DFT results

Task: estimate the GGA-PBEsol result for Ni$_{3}$Si (Pm-3m, cubic) (remark: doubtful).
Answer: DOS near E$_{F}$ (about ±0.2 eV) 0.476 states/eV per atom

As measured, unstrained TiO2 (anatase, I41/amd) has an electronic permittivity of 6.25 (at 600 nm) and a refractive index of 2.6 (at 589 nm, natural mineral).
Task: estimate the GGA-PBE result for TiO$_{2}$ (anatase) (+1% strain along [110], no Poisson relaxation).
Answer: wavenumber of the lowest-lying optical phonon at the Brillouin zone centre (negative if imaginary) 102.2 cm⁻¹, average high-frequency dielectric constant 6.740 and long-wavelength refractive index n$_{∞}$ averaged over polarisation directions 2.596

Task: estimate the PBE+D3(BJ) result for ordered MoS$_{0.25}$Se$_{1.75}$ (Pm, monoclinic) (under uniaxial strain of +1.2% in the [100] direction) (remark: doubtful).
Answer: effective mass of electrons 0.57 m0

Task: estimate the GGA-PBEsol result for Fe2Co3Ni3 (P4mm) (+1.5% biaxial strain in the (001) plane).
Answer: V/N 10.7 Å^3/atom